AuO3Se (space group P-1, No. 2) by r2SCAN+rVV10 -> elastic stiffness C45 -2.3 GPa, elastic stiffness C46 0.5 GPa, elastic stiffness C56 12.0 GPa
hcp La (space group P63/mmc, No. 194) by DFT-r2SCAN -> elastic stiffness C11 33.8 GPa, elastic stiffness C12 16.6 GPa, elastic stiffness C13 17.4 GPa, elastic stiffness C33 46.2 GPa, elastic stiffness C44 4.2 GPa
Au4Sn (space group C2/m, No. 12) by DFT-r2SCAN -> elastic stiffness C11 159 GPa, elastic stiffness C12 113 GPa, elastic stiffness C13 100 GPa, elastic stiffness C22 139 GPa, elastic stiffness C23 121 GPa, elastic stiffness C33 116 GPa
Au5Cr (space group C2/m, No. 12) by DFT-r2SCAN -> elastic stiffness C46 -10.5 GPa
B2InRu5Zr2 (space group P4/mbm, No. 127) by DFT-r2SCAN -> elastic stiffness C11 345 GPa, elastic stiffness C12 193 GPa, elastic stiffness C13 150 GPa, elastic stiffness C33 410 GPa, elastic stiffness C44 115 GPa, elastic stiffness C66 115 GPa
Ni9Sc2Sn (space group P4/mmm, No. 123) by DFT-r2SCAN -> elastic stiffness C11 247 GPa, elastic stiffness C12 127 GPa, elastic stiffness C13 135 GPa, elastic stiffness C33 237 GPa, elastic stiffness C44 106 GPa, elastic stiffness C66 102 GPa
HgMg2Te3 (space group Cc, No. 9) by r2SCAN+rVV10 -> elastic stiffness C11 60.6 GPa, elastic stiffness C12 30.7 GPa, elastic stiffness C13 27.4 GPa, elastic stiffness C22 60.7 GPa, elastic stiffness C23 27.5 GPa, elastic stiffness C33 65.3 GPa
MgPt2Sr8 (space group C2/m, No. 12) by DFT-r2SCAN (remark: elastically unstable) -> elastic stiffness C11 39.3 GPa, elastic stiffness C12 12.0 GPa, elastic stiffness C13 18.5 GPa, elastic stiffness C22 41.2 GPa, elastic stiffness C23 13.4 GPa, elastic stiffness C33 33.5 GPa